First-principles data

We ran r²SCAN+rVV10 on tricarbonyl(cycloheptatriene)molybdenum adsorbed on clean ruthenium (0001) surface (in-plane cell area 1.01 nm²) (remark: the adsorbed molecule has a nearly broken bond) and found that its shortest adsorbate–surface Mo–Ru distance (Mo of the adsorbate, Ru of the surface) is 2.40 Å, its shortest adsorbate–surface C–Ru distance (C of the adsorbate, Ru of the surface) is 1.86 Å, its maximum Mo-C bond strain in the molecule on adsorption is 68 % and its net molecular charge in the adsorbed state (Bader partitioning) is -1.09 e.